DFT results

Calculations on Zn4AgAu2(10-11) surface in #166 (11.1 Å thick film) with HSE06 yield a vacuum work function of 3.98 eV. With r2SCAN, we obtain for Ag4Au(110) surface in #139 (6.1 Å thick film) a vacuum work function of 4.39 eV. With PBEsol, we obtain for Mo2Y2Ge2C(100) surface in #12 (9.2 Å thick film) a vacuum work function of 3.58 eV. Calculations on the (110) surface of MgIr2In in Fm-3m (8.9 Å film) with r2SCAN yield a vacuum work function of 4.50 eV.